Within PBEsol on r2SCAN geometries, an extra In atom in hydrogenated amorphous silicon carbonitride (SiCN:H) with 39% H (charge +2, Fermi level at mid-gap, mean over cells' lowest sites) (remark: not checked against measurements; the glass is a bond-switching model; charge or spin leaves the guest in some cells; the glass settled further in some cells) is found to have a solution energy (against bulk In) of 3.83 eV and a solution energy (against a free In atom) of 1.10 eV.
Within rev-vdW-DF2//r2SCAN+rVV10, the reaction O-H* + O-SiHCl2* → (O)2SiHCl* + HCl (later ligand exchange; following O-H* + SiHCl3 → O-SiHCl2* + HCl; the grafted Si is bonded to one O of the surface) on hydroxylated (0001) surface of α-Al2O3 with a bridging OH density of 15.3 nm⁻² (1.37 nm² cell) (remark: r2SCAN+rVV10 missed its lab check on barriers) is found to have an activation barrier of 0.44 eV, a reverse barrier (from the adsorbed products) of 0.18 eV and an overall barrier (largest rise from any state to a later one, desorption included) of 0.55 eV.